At the LAK on r2SCAN geometries level, an O atom (bonded to 2 Ga and 1 Zn; 2.81 Å from the defect) at an O vacancy holding two H (charge +2; as one H on metal and a hydroxyl; the missing O was bonded to 1 In and 2 Ga; nearest metals Ga at 1.7 Å, In at 2.2 Å, Ga at 2.5 Å, Zn at 3.0 Å and Ga at 3.5 Å) in amorphous InGaZnO4 of low density (5.53 g/cm³) (remark: such values missed their lab check; a learned potential made the glass) shows a ¹⁷O quadrupole coupling C_Q (eQV_zz/h) of 4.44 MHz.